Simulation summary

| compound | system | theory | remark | result |
|---|---|---|---|---|
| fluorine-terminated silicon (110) with one Si-F bond per top-layer atom | etch step (*Si)(*SiF)2SiF + HCl(g) → (*Si)(*SiF)SiClF + *SiHF (HCl breaking the Si-Si chain bond), periodic slab with a lateral area of 1.25 nm² | transition-state theory on RPBE//r2SCAN+rVV10 | r2SCAN+rVV10 missed its lab check on barriers | log10 of the reaction rate per free site in s⁻¹ from the gas phase at 1 Torr and 25 °C -32.8; log10 of the reaction rate per free site in s⁻¹ from the gas phase at 1 Torr and 250 °C -17.5; log10 of the reaction rate per free site in s⁻¹ from the gas phase at 1 Torr and 600 °C -9.3 |
| otherwise bare GaN(10-10) | reaction H2(g) + C2H5* → H* + C2H6(g) (exchange with a surface group; the molecule's H atom bonds to the surface group's C atom, and the rest of the molecule stays on the surface) at a surface Ga atom, next to an H-covered N atom, in-plane cell area 1.32 nm² | transition-state theory on RPBE//r2SCAN+rVV10 | not checked against measurements | log10 of the reaction rate per free site in s⁻¹ from the gas at 1 Torr and 700 °C -3.1; log10 of the reaction rate per free site in s⁻¹ from the gas at 1 Torr and 900 °C -2.0; log10 of the reaction rate per free site in s⁻¹ from the gas at 1 Torr and 1100 °C -1.1 |
| Ge(111) with one H bonded to every outermost Ge atom | etch step (*Ge)3GeBr + HCl(g) → (*Ge)2GeBrCl + *GeH (HCl breaking the Ge-Ge back bond), lateral cell area of 1.25 nm² | transition-state theory on RPBE//r2SCAN+rVV10 | r2SCAN+rVV10 missed its lab check on barriers | log10 of the reaction rate per free site (s⁻¹) from the gas at 1 Torr and 25 °C -35.8; log10 of the reaction rate per free site (s⁻¹) from the gas at 1 Torr and 250 °C -19.1; log10 of the reaction rate per free site (s⁻¹) from the gas at 1 Torr and 600 °C -10.2 |
| (100)-oriented Si₀.₅Ge₀.₅ with a 2×1 surface whose dimer atoms each carry one H | etch step (*Si)Ge(OH)3 + H2O(g) → *SiH + Ge(OH)4(g) (H2O breaking the last Ge-Si back bond; once the site has reacted with 2 H2O), reaction site: Ge, initial bonds to O: 1.78, 1.79 and 1.80 Å, to Si: 2.39 Å, bond broken: 2.39 Å, cell area: 1.22 nm² | transition-state theory on HSE06-D3(BJ)//r2SCAN+rVV10 with a CCSD(T) cluster correction | r2SCAN+rVV10 missed its lab check on barriers; a lower path may exist; one random arrangement of the alloy | log10 of the reaction rate per free site in s⁻¹ from the gas phase at 1 Torr and 25 °C -28.0; log10 of the reaction rate per free site in s⁻¹ from the gas phase at 1 Torr and 250 °C -15.2; log10 of the reaction rate per free site in s⁻¹ from the gas phase at 1 Torr and 600 °C -8.3; log10(k/s⁻¹) for barrier crossing from the adsorbed state at 25 °C -24.0; log10(k/s⁻¹) for barrier crossing from the adsorbed state at 250 °C -8.7; log10(k/s⁻¹) for barrier crossing from the adsorbed state at 600 °C -0.6 |
| adsorbate-free NiAl(110) | etch step CH3Cl(g) → CH3 (on 1 Al) + Cl (on 1 Al and 2 Ni) (CH3Cl breaking its C-Cl bond), lateral cell area of 0.92 nm² | transition-state theory on r2SCAN+rVV10 | not checked against measurements | log10 of the reaction rate per free site (s⁻¹) from the gas at 1 Torr and 25 °C -3.8; log10 of the reaction rate per free site (s⁻¹) from the gas at 1 Torr and 250 °C -0.7; log10 of the reaction rate per free site (s⁻¹) from the gas at 1 Torr and 600 °C 1.2; log10(k/s⁻¹) from the adsorbed state at 25 °C 0.9; log10(k/s⁻¹) from the adsorbed state at 250 °C 6.1; log10(k/s⁻¹) from the adsorbed state at 600 °C 9.0 |
| α-cristobalite SiO₂(101) surface with 4.9 single silanol groups/nm² | reaction O-Si(SiCl3)Cl2* + OH → O-Si(SiCl3)Cl(OH)* + Cl (ligand's substitution by a radical; following O-H* + Si2Cl6 → O-Si(SiCl3)Cl2* + HCl; the grafted Si is bonded to one O of the surface; SiCl3 = trichlorosilyl), periodic cell with a 1.63 nm² cross section | transition-state theory on r2SCAN+rVV10 | not checked against measurements; a barrierless path may exist | log10 of the reaction rate per free site (s⁻¹) from the gas phase at 1 Torr and 200 °C 4.7; log10 of the reaction rate per free site (s⁻¹) from the gas phase at 1 Torr and 300 °C 4.4; log10 of the reaction rate per free site (s⁻¹) from the gas phase at 1 Torr and 400 °C 4.1; log10(k/s⁻¹) from the adsorbed state at 100 °C 11.5; log10(k/s⁻¹) from the adsorbed state at 200 °C 11.6; log10(k/s⁻¹) from the adsorbed state at 300 °C 11.6 |
| clean (110) surface of InAs | reaction H2S → SH* + H* (dissociative adsorption), 1.57 nm² slab cell | transition-state theory on rev-vdW-DF2//r2SCAN+rVV10 | r2SCAN+rVV10 missed its lab check on barriers | log10 of the reaction rate per free site in s⁻¹ from the gas at 1 Torr and 100 °C 0.3; log10 of the reaction rate per free site in s⁻¹ from the gas at 1 Torr and 200 °C 0.6; log10 of the reaction rate per free site in s⁻¹ from the gas at 1 Torr and 300 °C 0.8; log10 of the reaction rate per free site in s⁻¹ from the gas at 1 Torr and 400 °C 1.0; log10(k/s⁻¹) from the adsorbed state at 100 °C 2.3; log10(k/s⁻¹) from the adsorbed state at 200 °C 4.4 |
| unpassivated surface of amorphous Al₂O₃ | etch step CF4(g) → CF3 (on 1 Al and 1 O) + F (on 1 Al) (CF4 breaking its C-F bond), periodic slab with a lateral area of 1.11 nm² | transition-state theory on HSE06-D3(BJ)//r2SCAN+rVV10 | not checked against measurements; one patch of a glass that a learned potential made | log10 of the reaction rate per free site in s⁻¹ from the gas phase at 1 Torr and 25 °C -25.1; log10 of the reaction rate per free site in s⁻¹ from the gas phase at 1 Torr and 250 °C -13.4; log10 of the reaction rate per free site in s⁻¹ from the gas phase at 1 Torr and 600 °C -7.0; log10(k/s⁻¹) for barrier crossing from the adsorbed state at 25 °C -17.6; log10(k/s⁻¹) for barrier crossing from the adsorbed state at 250 °C -4.8 |